When a-(SiO₂)₀.₉₀₇(P₂O₅)₀.₀₉₃ is calculated with r²SCAN with HSE06's shift (remark: a learned potential made the glass), the calculated Tauc gap is 7.97 eV and the refractive index at 633 nm is 1.488.